Calculated properties

| Compound | System | Functional | Remark | Core-level Ti 2p3/2 binding-energy shift (relative to the substrate's own line) [eV] |
|---|---|---|---|---|
| bare (100) face of TiN | surface Ti atom (bonded to 5 N, and to Cl of the adsorbate; 0.1 Å below the adsorbate-free surface's top heavy atom; one of 3 alike) beside reacted SiHCl3 (split into Cl2HSi (on Ti) and Cl (on Ti)), 0.86 nm⁻² coverage | RPBE ΔSCF on r2SCAN+rVV10 geometries | its lab check passed, but had no case like this; other products may be lower | 0.20 |